{"compound": "Na2TlHoBr6", "space_group": "R3, #146", "method": "r2SCAN+rVV10 shifted to the HSE06 gap", "no(589 nm)": 1.91, "nc(589 nm)": 1.89}
{"compound": "barium chlorapatite (Ba5(PO4)3Cl)", "method": "r²SCAN", "hole eff. mass (ab plane) [m0]": 34, "effective mass of holes in the c direction [m0]": 4.8}
{"compound": "InP4N7", "space_group": "Pmn21", "method": "r²SCAN", "splitting of the top two valence bands [eV]": 0.12}
{"compound": "Sr8Cr3N8", "space_group": "C2/m", "method": "r2SCAN shifted to the HSE06 gap", "refractive index for 589 nm light polarised at an angle of 30° to the a-axis": 2.33, "index of refraction along b at a wavelength of 589 nm": 2.60, "principal index of refraction at λ = 589 nm with vibration direction 13° from c": 2.84}